Simulation summary

| Crystal | Space group | Theory | Result |
|---|---|---|---|
| CaAu$_{11}$Al | No. 12 | r2SCAN | interband imaginary permittivity ε″ at 3 eV 8.0; interband imaginary permittivity ε″ at 5 eV 5.1 |
| Ba$_{2}$NiAgZn$_{6}$ | No. 225 | r2SCAN | Ba 5d projected DOS at the Fermi level (states/eV per Ba atom) 1.67; Ni 3d projected DOS at the Fermi level (states/eV per Ni atom) 0.49; Ag 4d projected DOS at the Fermi level (states/eV per Ag atom) 0.060; Zn 3d projected DOS at the Fermi level (states/eV per Zn atom) 0.008 |